Simulation summary

crystal & space group & system & theory & remark & result \\
\hline
As1 B2 In1 P2 & P3m1 & (11-20) slab, 7.0 Å thin film & hybrid DFT (HSE06) & doubtful: it includes the strain energy of another functional's geometry & E_surf 0.44 J m⁻² \\
Ag2 In1 S1 Se2 & Cc & - & HISS & - & DOS within ~0.4 eV of E_F 0.452 states/eV per atom \\
C1 Sc1 Te1 Y1 & P6_3mc & (11-20) slab, 5.5 Å thin film & DFT-PBEsol & - & E_vac − E_VBM 4.01 eV \\
Al5 Co1 Ni4 & C2/m & (1 0 0) slab, 11.7 Å thin film & SCAN+rVV10 & - & DOS within ~0.2 eV of E_F 0.504 states/eV per atom \\
arsenopyrite-type FeAsSe & - & (0 1 0) slab, 8.7 Å thin film & r²SCAN+rVV10 & - & E_surf 1.39 J m⁻² \\
Ir8 Ni1 & I4/mmm & (1 0 0) slab, 8.1 Å thin film & N12 & - & WF 4.59 eV \\
AlGeO3 & P-31m & - & DFT (r2SCAN) & - & hole effective mass (harmonic mean over directions) 0.688 m0; G_VRH 77.01 GPa; isotropic Young's modulus in the Voigt–Reuss–Hill (VRH) scheme 196.7 GPa; C11 337.5 GPa; C12 90.38 GPa; C13 71.06 GPa \\
TaRh & Pmma & (100) surface, 6.8 Å film & PBEsol+SOC & - & E_surf 2.64 J m⁻² \\
Ge2 Si5 & C2/m & Al atom occupying a Si lattice site (site 3 of 5), 1 out of 30 & DFT (r2SCAN) & - & cell length a 17.01 Å; cell parameter along the b axis 3.897 Å; cell parameter along the c axis 9.549 Å; average distance from the dopant site to its 4 nearest neighbors 2.432 Å; change in average atomic volume 0.611 % \\
LaFeCN & P4/nmm & - & DFT-PBEsol & - & DOS within ~0.4 eV of E_F 0.433 states/eV per atom \\
F3 Fe1 & I4_1/amd & - & PBEsol+DMFT & - & largest lasting magnetic moment of any d shell in the paramagnetic regime 4.799 μB; maximum equal-time d-shell moment 4.817 μB \\
Ag2SiSe3 & Cm & - & PET-MAD-S 1.6 (machine-learned potential) & - & V/N 24.5 A^3/atom \\